r2SCAN+U predicts that Lu2NiTiO6 (R3) has a density ρ of 7.96 g/cc and an E<sub>hull</sub> (compound itself excluded from the hull) of 43 meV per atom.

r2SCAN+rVV10 gives CBTS (No. 40) a density ρ of 4.61 g/cc, an E<sub>hull</sub> (compound itself excluded from the hull) of -7 meV per atom and an atomization energy per atom of 4.26 eV/atom. Experimentally, BaCu2SnS4 (trigonal, P31) has a density of 4.532 g/cm³ (directly measured density).

GGA-PBE predicts that lanthanum sulfide chloride (No. 62) has a density ρ of 4.52 g/cc, an E<sub>hull</sub> (compound itself excluded from the hull) of 56 meV per atom and an atomization energy per atom of 5.20 eV/atom. Experiment gives LaSCl (orthorhombic, α-CeSI type, Pbca) a density of 4.16 g/cm³ (X-ray density, X-ray powder diffraction).

GGA-PBE gives W2BP (Amm2) (no spin) a density ρ of 13.53 g/cc, an atomization energy per atom of 6.94 eV/atom and a DOS at the Fermi level of 0.44 per eV per atom.